tetragonal Ga2Fe2YC in P4/mmm, -3% biaxial strain in the (001) plane / optB88-vdW / density of states within about 0.2 eV of the Fermi energy 0.575 states/eV per atom / strain energy 31.86 meV atom⁻¹ / mean in-plane stress (negative in compression) -12.93 GPa
tetragonal AlZrSc in I4mm / OFR2 / density of states within about 0.2 eV of the Fermi energy 0.753 states/eV per atom / average Fermi velocity 3.320 10⁵ m/s
tetragonal AlCuMn in P4/nmm / optB88-vdW / density of states within about 0.2 eV of the Fermi energy 0.658 states/eV per atom
monoclinic Mo5W in C2/m / r2SCAN meta-GGA (remark: doubtful: the average over energy may be far from the value at the Fermi level itself, and can even change the other way) / density of states within about 0.2 eV of the Fermi energy 0.535 states/eV per atom
hexagonal Zn2Sc in P6/mmm, -3% biaxial strain in the (0001) plane, other dimensions held / DFT (PBEsol) / density of states within about 0.2 eV of the Fermi energy 0.656 states/eV per atom / average Fermi velocity 4.789 10⁵ m/s / strain energy 26.79 meV atom⁻¹ / mean in-plane stress (negative in compression) -8.832 GPa
hexagonal Zn3RhZr3Ge2 in P-62m / HSE06 hybrid DFT / density of states within about 0.2 eV of the Fermi energy 0.221 states/eV per atom
orthorhombic NiPtIrZr in Pmmm / DFT (PBEsol) / density of states within about 0.2 eV of the Fermi energy 0.782 states/eV per atom / average Fermi velocity 2.967 10⁵ m/s / spin polarization around the Fermi energy -5.67 % / G_VRH 118.0 GPa / Young's modulus (Voigt–Reuss–Hill average) 304.9 GPa / largest on-site spin moment 0.094 μB
hexagonal AlAuHf in P63/mmc / WC / density of states within about 0.2 eV of the Fermi energy 0.735 states/eV per atom
CoAl2 in Fm-3m / r2SCAN meta-GGA / density of states within about 0.2 eV of the Fermi energy 0.605 states/eV per atom / average Fermi velocity 5.864 10⁵ m/s
rhombohedral Zn2AuCa in R3m / DFT (PBEsol) / density of states within about 0.2 eV of the Fermi energy 0.461 states/eV per atom / average Fermi velocity 7.244 10⁵ m/s / G_VRH 23.81 GPa / Young's modulus (Voigt–Reuss–Hill average) 61.93 GPa / second-order elastic constant C11 127.7 GPa / second-order elastic constant C12 59.37 GPa
tetragonal Zn3Pd2Zr in P4mm, on the lattice of TiPd2Zn3 / rVV10 / density of states within about 0.2 eV of the Fermi energy 0.609 states/eV per atom
cubic ordered Hf0.5Zr0.5Re2 in F-43m / optB88-vdW / density of states within about 0.2 eV of the Fermi energy 1.106 states/eV per atom
monoclinic GePb4C in Cm / HSE06 hybrid DFT / density of states within about 0.2 eV of the Fermi energy 0.250 states/eV per atom
tetragonal PbTa3 in P4/mmm / r2SCAN+SOC / density of states within about 0.2 eV of the Fermi energy 0.558 states/eV per atom / average Fermi velocity 3.798 10⁵ m/s
tetragonal Zn4Si in I4/m / HISS / density of states within about 0.2 eV of the Fermi energy 0.259 states/eV per atom
Ta2Cr3Mn in R-3m, on the lattice of Ta2V3Mn / SOGGA / density of states within about 0.2 eV of the Fermi energy 1.574 states/eV per atom
cubic ScBaO3 in Pm-3m / SCAN / density of states within about 0.2 eV of the Fermi energy 1.068 states/eV per atom
cubic Ag3Pt in Pm-3m, +2% biaxial strain in the (111) plane / DFT (PBEsol) / density of states within about 0.2 eV of the Fermi energy 0.308 states/eV per atom / strain energy 8.558 meV atom⁻¹ / mean in-plane stress (negative in compression) 4.234 GPa
hexagonal Zr3Zn in P63/mmc / r2SCAN+SOC (remark: doubtful: the average over energy may be far from the value at the Fermi level itself, and can even change the other way) / density of states within about 0.2 eV of the Fermi energy 1.171 states/eV per atom
rhombohedral PdRhBa2 in R3m, +2.25% uniaxial strain along [1-100], other dimensions held / r2SCAN+rVV10 / density of states within about 0.2 eV of the Fermi energy 0.583 states/eV per atom / average Fermi velocity 2.890 10⁵ m/s / strain energy 4.036 meV atom⁻¹ / uniaxial stress (tension positive) 1.507 GPa
cuprostibite (dicopper antimonide) / r2SCAN meta-GGA / density of states within about 0.2 eV of the Fermi energy 0.274 states/eV per atom / directionally averaged bare plasma frequency 6.518 eV / in-plane Drude plasma frequency 6.890 eV / ħω_p,c 5.702 eV / direction-averaged resistivity scaling figure of merit (ρ0λ) 11.73 10⁻¹⁶ Ω m² / ρλ figure of merit for basal-plane transport 10.77 10⁻¹⁶ Ω m²
trigonal Al2Cu2Ru in P3m1 / MS2 / density of states within about 0.2 eV of the Fermi energy 0.452 states/eV per atom
orthorhombic La2Mg in Cmcm, -0.5% biaxial strain in the (001) plane / r2SCAN meta-GGA / density of states within about 0.2 eV of the Fermi energy 1.105 states/eV per atom / strain energy 0.260 meV atom⁻¹ / mean in-plane stress (negative in compression) -0.269 GPa
tetragonal AuPt2Mg3 in P4/mmm, -1.5% biaxial strain in the (110) plane / DFT-LDA / density of states within about 0.2 eV of the Fermi energy 0.247 states/eV per atom
Ag4CuIn in P3m1 / DFT (PBEsol) / density of states within about 0.2 eV of the Fermi energy 0.268 states/eV per atom / directionally averaged bare plasma frequency 7.309 eV / in-plane Drude plasma frequency 7.209 eV / ħω_p,c 7.506 eV / direction-averaged resistivity scaling figure of merit (ρ0λ) 10.69 10⁻¹⁶ Ω m² / ρλ figure of merit for basal-plane transport 10.30 10⁻¹⁶ Ω m²
CaPbScIn in F-43m / HSE06 hybrid DFT / density of states within about 0.2 eV of the Fermi energy 0.528 states/eV per atom / average Fermi velocity 7.572 10⁵ m/s
cubic Zr4N in Pm-3m / MVS / density of states within about 0.2 eV of the Fermi energy 0.758 states/eV per atom
cubic RhPt3 in Pm-3m, at 2 GPa / HSE06 hybrid DFT / density of states within about 0.2 eV of the Fermi energy 1.296 states/eV per atom
tetragonal ordered Hf0.5Zr0.5N in I41/amd / AM05 / density of states within about 0.2 eV of the Fermi energy 0.304 states/eV per atom
orthorhombic Co2Mn2YLaP4 in C222 / SCAN / density of states within about 0.2 eV of the Fermi energy 0.505 states/eV per atom
Au5Ag in P-62m, +1.5% shear strain between [0001] and [11-20] / DFT (PBEsol) / density of states within about 0.2 eV of the Fermi energy 0.293 states/eV per atom / strain energy 0.309 meV atom⁻¹ / shear stress component 0.395 GPa
tetragonal CuMo2 in I4/mmm, on the lattice of Mo2Al / r2SCAN meta-GGA / density of states within about 0.2 eV of the Fermi energy 0.961 states/eV per atom / average Fermi velocity 3.287 10⁵ m/s / directionally averaged bare plasma frequency 5.239 eV / in-plane Drude plasma frequency 5.433 eV / ħω_p,c 4.827 eV / direction-averaged resistivity scaling figure of merit (ρ0λ) 7.853 10⁻¹⁶ Ω m²